Formula & Space group & Theory & Remark & Energy of mixing from RaBi2O6 and RaSb2O6 in the P-31m structure [meV/atom] \\
\hline
Ra2Bi3SbO12 & C2 & HSE06 & doubtful: it includes the strain energy of another functional's geometry & 2.184 \\